Calculated properties

Formula; Space group; Theory; Inverse screening length [Å⁻¹]
monoclinic disodium trithiocarbonate; C2/c; a fit to the RPA's screening (on r2SCAN's bands); 1.20
trigonal Ca₅Ta₄O₁₅; P321; a fit to the RPA's screening (on r2SCAN's bands); 1.41
orthorhombic BaAg₂SiSe₄; I222; a fit to the RPA's screening (on r2SCAN's bands); 1.24
tetragonal CdAl₄As₄Te; I-4; a fit to the RPA's screening (on r2SCAN's bands); 1.17
trigonal CaMgInSiAs; P3m1; a fit to the RPA's screening (on r2SCAN's bands); 1.18
O3-NaScO2; R-3m; a fit to the RPA's screening (on r2SCAN's bands); 1.40
orthorhombic ScAlSe₃; Pnma; a fit to the RPA's screening (on r2SCAN's bands); 1.18
tetragonal K₂Li₂Zn₃S₅; I-4; a fit to the RPA's screening (on r2SCAN's bands); 1.22
hexagonal Al₃TaW₃N₈; P6₃/mmc; a fit to the RPA's screening (on r2SCAN's bands); 1.50
rhombohedral Zn₂Ni(BF₄)₂F₆; R-3; a fit to the RPA's screening (on r2SCAN's bands); 1.37
rhombohedral SrSnF₆; R-3; a fit to the RPA's screening (on r2SCAN's bands); 1.48
tetragonal Sr₂Ag₂SeSF₂; P4mm; a fit to the RPA's screening (on r2SCAN's bands); 1.33
AgMg2InO4; P-3m1; a fit to the RPA's screening (on r2SCAN's bands); 1.34
Mg2PN3; Cmc21; a fit to the RPA's screening (on r2SCAN's bands); 1.40
monoclinic Cd₆(OH)S₅Cl; P2₁/m; a fit to the RPA's screening (on r2SCAN's bands); 1.24
MgCd3S4; P-43m; a fit to the RPA's screening (on r2SCAN's bands); 1.22